DFT results

Formula; Symmetry; Case; experimental value; Theory; Remark; Result
Pb4Sn3Te7; C2/m; +3% uniaxial strain along [100]; -; DFT (PBE); doubtful: the gap is so narrow that the bands may be inverted; hole conductivity effective mass (directional harmonic mean) 0.093 m0
zirconium orthosilicate; P6̄m2, no. 187; fixed GeSiO₄ cell; -; DFT (PBEsol); -; hole conductivity effective mass (directional harmonic mean) 1.885 m0
Au₆Cs₄S₅; P31m, no. 157; +3% isotropic strain within the (0001) plane; -; PBEsol+D3(BJ); doubtful: it relaxed to a cell whose proportions differ from the given one's by over 8%; "hole conductivity effective mass (directional harmonic mean) 1.329 m0; total energy per atom referenced to zero strain 6.010 meV atom⁻¹; average in-plane stress (σxx + σyy)/2 (tensile > 0) 1.142 GPa"
TiZr₂S₃Se₃; P3m1, no. 156; -; -; rSCAN; doubtful: the gap is so narrow that the bands may be inverted; hole conductivity effective mass (directional harmonic mean) 0.495 m0
TiSnPb₂O₆; P4mm, no. 99; -; -; DFT (PBEsol); -; "hole conductivity effective mass (directional harmonic mean) 0.585 m0; VRH shear modulus G 55.55 GPa; Young's modulus (Voigt–Reuss–Hill average) 144.7 GPa; C11 264.2 GPa; C12 83.23 GPa"
GaInN₂; P3m1, no. 156; -1% isotropic strain within the (101̄0) plane; -; DFT (PBEsol); -; "hole conductivity effective mass (directional harmonic mean) 0.154 m0; total energy per atom referenced to zero strain 2.574 meV atom⁻¹; average in-plane stress (σxx + σyy)/2 (tensile > 0) -2.970 GPa"
CdH₂O₂; P3̄m1, no. 164; -; -; rev-vdW-DF2; -; hole conductivity effective mass (directional harmonic mean) 1.176 m0
TiZrBa₂O₆; P4mm, no. 99; -; -; DFT (PBEsol); doubtful; hole conductivity effective mass (directional harmonic mean) 1.240 m0
InBN₂; R3m, no. 160; at a pressure of 10 GPa; -; r2SCAN meta-GGA; -; hole conductivity effective mass (directional harmonic mean) 0.423 m0
SnTiSi₂O₈; C2, no. 5; -; -; r2SCAN meta-GGA; doubtful: the cells may differ in a second way, such as a distortion that only some of them made, so their differences needn't come from the stated change; hole conductivity effective mass (directional harmonic mean) 3.921 m0
c-hafnia; -; -; -; WC; -; hole conductivity effective mass (directional harmonic mean) 0.749 m0
Ga2AlN3; P-3m1; at 8 GPa; -; PW91; doubtful; hole conductivity effective mass (directional harmonic mean) 0.733 m0
indium niobate; P4̄m2, no. 115; at a pressure of 2 GPa; -; DFT (PBEsol); -; hole conductivity effective mass (directional harmonic mean) 1.548 m0
rock-salt cesium chloride; Fm3̄m, no. 225; -; -; DFT (PBE); doubtful; hole conductivity effective mass (directional harmonic mean) 1.874 m0
SnTiBa₂O₆; P4/mmm, no. 123; under uniaxial strain of +2.4% in the [001] direction; -; r2SCAN meta-GGA; doubtful; hole conductivity effective mass (directional harmonic mean) 1.489 m0
SnSi2O6; C222; +3% biaxial strain in the (100) plane; -; DFT (PBE); doubtful; "hole conductivity effective mass (directional harmonic mean) 2.234 m0; total energy per atom referenced to zero strain 10.38 meV atom⁻¹"
SnSiO₄; I4̄, no. 82; -; -; DFT (PBE); doubtful; hole conductivity effective mass (directional harmonic mean) 4.465 m0
aluminium phosphate; I4̄, no. 82; biaxially strained by -2.25% in the (001) plane, cell otherwise fixed; -; DFT (PBEsol); doubtful; hole conductivity effective mass (directional harmonic mean) 5.911 m0
GaInCu₂O₄; C2/m, no. 12; -; -; DFT (PBEsol); doubtful; hole conductivity effective mass (directional harmonic mean) 2.736 m0
Zr₃GeO₈; Pmmm, no. 47; -; -; r2SCAN meta-GGA; -; hole conductivity effective mass (directional harmonic mean) 1.045 m0
Ge₂SbGaS₅; P3m1, no. 156; -; -; DFT-LDA; doubtful: the gap is so narrow that the bands may be inverted; hole conductivity effective mass (directional harmonic mean) 0.632 m0
HfTiO4; I41md; -; -; DFT-LDA; -; hole conductivity effective mass (directional harmonic mean) 2.277 m0
silver(I) bromide; Cmcm, no. 63; -; AgBr (Fm-3m): hole mass = 1.1 m_e; DFT (PBE); -; hole conductivity effective mass (directional harmonic mean) 0.768 m0
HgCaMg₂O₄; R3m, no. 160; -; -; DFT-LDA; -; hole conductivity effective mass (directional harmonic mean) 1.321 m0